AgPt₅Si [P4/mmm], neutral platinum vacancy (V(Pt)) (11-fold site), 28-atom supercell, referenced to the pure elements
functional: LDA
remark: doubtful: it includes the strain energy of another functional's geometry
formation energy: 1.9 eV

NiSrO₃(0 0 1) surface [Pnma], t_film = 5.3 Å
functional: PBEsol+DMFT
largest lasting moment of a d shell in the paramagnet: 0.000 μB
largest instantaneous moment of a d shell: 1.271 μB

rutile MgF2 [P42/mnm], under -1% of biaxial strain in the (001) plane
functional: HSE06@PBE
computed widest gap near the Fermi level: 9.457 eV
computed gap between filled and empty levels: 9.457 eV
lab value: unstrained MgF2 (P42/mnm): optical gap = 11.8 eV (single crystal, approximate one-photon absorption edge)

RhTiSi, film with its surfaces parallel to the (100) planes, ~12 Å thick, outermost Ti replaced by Ta
functional: BEEF-vdW
work function: 4.1 eV

MoB₃ [R-3m]
functional: r2SCAN
density of states within about 0.4 eV of the Fermi level: 0.112 states/eV per atom

SrNi4O8 [R-3m], Ge substituting for O (site 2 of 2), 1 in 16
functional: r2SCAN
remark: doubtful
substitution energy: 0.1 eV

Sr<sub>3</sub>Sc<sub>4</sub>O<sub>9</sub> [R3, no. 146], Hg substitutional on Sc (site 2 of 4), 1 of 8 replaced
functional: LDA
net spin moment of the cell: 1 μB
largest spin moment on one atom: 0.157 μB

Co₃Fe₃Mn [Fmm2], platinum substitutional on iron (Pt(Fe)) (site 1 of 3), 16.7% Pt-doped
functional: PBEsol+DMFT
largest lasting moment of a d shell in the paramagnet: 2.213 μB
largest instantaneous moment of a d shell: 2.746 μB

ZrPt4Pd [Cmcm]
functional: PBEsol
lowest optical phonon at the zone centre (negative if imaginary): 79.10 cm⁻¹

GaZn₄Pt₅(1 1 0) surface [P4/mmm], t_film = 8.0 Å
functional: HSE06
remark: doubtful
density of states within about 0.2 eV of the Fermi level: 0.298 states/eV per atom

VMoSe₄ [Pmma], neutral selenium vacancy (Vac(Se)) (next to 1 Mo and 2 V), 24-atom supercell
functional: rVV10
density of states within about 0.4 eV of the Fermi level: 0.569 states/eV per atom
spin polarisation near the Fermi level: -6.05 %
largest spin moment on one atom: 0.464 μB

Hf₆O [C2/m], phosphorus substitutional on oxygen (P(O)), 1/4 substitution
functional: r2SCAN
lattice constant a: 5.585 Å
lattice constant b: 9.690 Å
lattice constant c: 5.200 Å
mean distance from the doped site to its 6 nearest neighbours: 2.439 Å
change in volume per atom: 3.313 %

BiFeTi₃Sc₃Sb [P-6]
functional: PBEsol
net magnetic moment: 0.2 μB per atom

IrPTe [P2₁/c]
functional: PBEsol
formation energy: -0.5 eV per atom

Ni₃PtCo [I4mm]
functional: EAM (force field)
shear modulus (Hill average): 62.44 GPa
Young's modulus (Hill average): 168.3 GPa
elastic constant C11: 287.2 GPa
elastic constant C12: 114.9 GPa
elastic constant C13: 163.2 GPa
elastic constant C33: 204.5 GPa

Ga₂MnV₃C₂ [P3m1], neutral manganese vacancy (Vac(Mn)), 32-atom supercell, referenced to the pure elements
functional: MACE-MPA-0 (machine-learned potential)
formation energy: 2.0 eV